Calculated properties

crystal & case & method & remark & result \\
\hline
the gas-phase reaction cyclo[C(CH3)CH2CH2CH2CH] → cyclo[C(CH3)CHCH2CHCH] + H2 & - & r²SCAN+rVV10//PBE0-D3(BJ) & not checked against measurements & molar enthalpy of reaction at 298 K 101.6 kJ/mol \\
gas-phase reaction SnMe(NMe2)3 + H2O → Sn(NMe2)3(OH) + CH4 & - & ωB97M(2)//PBE0-D3(BJ) & not checked against measurements & reaction enthalpy change, ΔH_rxn (298 K) -46.2 kJ/mol \\
gas-phase reaction Rh(cod)Cp → RhCp + cod & cod: 1,5-cyclooctadiene & r²SCAN+rVV10//PBE0-D3(BJ) & not checked against measurements & molar enthalpy of reaction at 298 K 391.3 kJ/mol \\
the gas-phase reaction Ge(tBu)Cl3 → GeHCl3 + Me2C=CH2 & - & ωB97M(2)//PBE0-D3(BJ) & not checked against measurements & reaction enthalpy change, ΔH_rxn (298 K) 133.8 kJ/mol \\
gas-phase reaction Si(OH)(OtBu)3 + HF → SiF(OH)(OtBu)2 + tBuOH & - & r²SCAN-D4//PBE0-D3(BJ) & not checked against measurements & reaction enthalpy change, ΔH_rxn (298 K) -39.6 kJ/mol \\
the gas-phase reaction Sn(tBu)4 → SnH(tBu)3 + Me2C=CH2 & - & PBE0-D3(BJ) & not checked against measurements & reaction enthalpy change, ΔH_rxn (298 K) 82.2 kJ/mol; ΔS(298 K, 1 bar) for the reaction 209 J/(mol K) \\
the gas-phase protolysis AlCl3 + (CH3)2NNH2 → Al(CH3N(CH3)NH)Cl2 + HCl & - & CCSD(T)//ωB97X-D3(BJ) & - & enthalpy change from reactants to products at 298 K 25.0 kJ/mol \\
gas-phase reaction MoO2Cl → MoOCl + O & - & ωB97M-V//PBE0-D3(BJ) & not checked against measurements & molar enthalpy of reaction at 298 K 589.4 kJ/mol \\
gas-phase ligand-exchange reaction AlF3 + AlH3 → AlHF2 + AlH2F & - & r²SCAN-D4//ωB97X-D3(BJ) & not checked against measurements & enthalpy change from reactants to products at 298 K -21.8 kJ/mol \\
gas-phase reaction SnCp2 + H2O → SnCp(OH) + CpH & - & r²SCAN-D4//PBE0-D3(BJ) & not checked against measurements & reaction enthalpy change, ΔH_rxn (298 K) 20.6 kJ/mol \\
gas-phase reaction SiBr4 → SiBr3 + Br & - & ωB97M(2)//PBE0-D3(BJ) & - & molar enthalpy of reaction at 298 K 370.0 kJ/mol \\
gas-phase ligand-exchange reaction RuOF4 + Si2H6 → RuH(O)F3 + SiH3SiH2F & - & CCSD(T)//ωB97X-D3(BJ) & not checked against measurements; a species has a lower, rearranged form & enthalpy change from reactants to products at 298 K -160.2 kJ/mol \\